Computed values

Within LAK on r2SCAN geometries, an O atom (bonded to 1 In and 2 Ga; 3.80 Å from the defect) at an O vacancy holding one H (charge -1; as H on metal; the missing O was bonded to 2 Ga and 2 Zn; nearest metals Ga at 1.8 Å, Zn at 2.5 Å, Ga at 2.9 Å, In at 3.3 Å and Zn at 3.5 Å) in amorphous InGaZnO4 of low density (5.24 g/cm³) (remark: such values missed their lab check; a learned potential made the glass; it may ionize in a larger cell; metals trap two of the electrons, and in HSE06 such forms are almost never as stable as charge +1; includes a lasting rearrangement of the glass) is found to have a NQCC C_Q for ¹⁷O of 4.98 MHz.